rev-vdW-DF2 gives NaZr₃Te₆ (space group P3̄m1) a formation energy of -0.92 eV/atom.

r2SCAN+rVV10 gives Na₂NbI₆ (space group R3̄) a formation energy of -0.94 eV/atom.

DFT-PBEsol predicts that TbPd5Ge (space group P4/mmm) has a formation energy of -0.76 eV/atom.

r2SCAN+rVV10 gives CsMg₄P₃ (space group R3̄m) a formation energy of -0.78 eV/atom.

r2SCANh predicts that Cu₁₆CdSnB₁₄Se₃₂ (space group I4̄) (no spin) has a formation energy of -0.23 eV/atom.

DFT-r2SCAN predicts that TaSn2 (space group P6222) has a formation energy of 0.13 eV/atom.

DFT-r2SCAN predicts that Sr₃BiO₆ (space group R3̄) has a formation energy of -2.18 eV/atom.

DFT-r2SCAN gives Cu2ZnGeSe2S2 (space group Pmn21) a formation energy of -0.50 eV/atom.

DFT-r2SCAN gives Gd2HfS5 (space group Pnma) a formation energy of -2.16 eV/atom.

DFT-r2SCAN gives CaBi₂O₄ (space group C2/m) a formation energy of -1.85 eV/atom.

DFT-r2SCAN gives ZrTaZn6 (space group P4/mmm) a formation energy of -0.19 eV/atom.

r2SCAN+rVV10 gives Hf₂CN (space group R3̄m) a formation energy of -1.62 eV/atom.